Si(100) (2×1) surface with two H per dimer, one on each dimer atom, reaction Si-H* + SiMe3(OEt) → Si-SiMe3* + EtOH (ligand exchange on a hydrogen-ended surface), in-plane supercell area 1.18 nm²
functional: rev-vdW-DF2//r2SCAN+rVV10
remark: not checked against measurements
binding energy before reaction (negative if bound): -0.40 eV
reaction energy with both reactants and products at infinite separation: 0.59 eV
reaction energy from separated reactants to adsorbed products, before desorption: 0.28 eV
product desorption energy: 0.31 eV

isolated slab with 6 metal-atom layers built from bulk ferroelectric Pca21 ZrO2 in the (111) orientation, 1×2 slab, polar c axis, OH⁻ and H⁺ adsorbed on the positive and negative faces respectively, 2 of each per 92 Å² cell
functional: r2SCAN on r2SCAN+rVV10 geometries
remark: not checked against measurements; sensitive to the arrangement of H
vacuum-level shift on going from the negatively to the positively polarised face: 0.26 eV

O_i in a-InGaZnO4 (quench rate 270 K/ps), site forming a peroxide in charge state 0, one O bonded to Ga (1.95 Å) and Zn (2.02 Å), the other to Zn (1.95 Å) and In (2.15 Å)
functional: DD-PBE0
remark: a learned potential made the glass; not checked against measurements, and a related check on crystals missed; one site in one model
E_c − ε(2−/0): 1.40 eV
ε(2−/0) − E_v: 2.10 eV

Ta in Im-3m, No. 229, sheared along [-1-11] on (112), cell otherwise free to relax
functional: r2SCAN meta-GGA
strain energy at 1.4% shear strain: 0.6 meV atom⁻¹
strain energy at 3.5% shear strain: 3.8 meV atom⁻¹
strain energy at 7% shear strain: 15.5 meV atom⁻¹
strain energy at 10.5% shear strain: 33.7 meV atom⁻¹
strain energy at 14% shear strain: 55.8 meV atom⁻¹

HfZrO4 in Cmmm, H on O's site, on the 4g site with 1 Hf + 2 Zr neighbours at a mean 2.10 Å, in the growth that favours it most, with chemical potentials relative to the elements of -0.71 eV for H and -5.38 eV for O
functional: r2SCAN with HSE06 band edges
remark: the host itself is unstable; the chemical potentials are unsure; not checked against measurements
energy of formation for net charge +1 with the electron chemical potential at the VBM: -3.14 eV
formation energy with the Fermi level at midgap: -0.50 eV

gaseous Ta(NH2)3⁻, doublet, anion of: triamidotantalum
functional: ωB97X-D3(BJ)
remark: more diffuse functions might bind the anion more; the ion is at best metastable
ZPE: 1.956 eV

*CH2CHCHCH2O → *CH2CHCHCH2 + *O over Ir(211)
functional: rev-vdW-DF2
remark: this method missed its lab check
forward activation barrier from the adsorbed reactant: 1.17 eV

a free-standing (001) film of 3 cation layers cut from brookite (Pbca) TiO2, indexed on a 9.2 × 5.4 × 5.1 Å cell, bare
functional: LDA on r2SCAN+rVV10 geometries
remark: not checked against measurements; it may have no barrier to the lower form; only metastable
γ_surf (mean of both faces): 1.4 J/m2
magnitude of the vacuum-level step across the film: 0.00 eV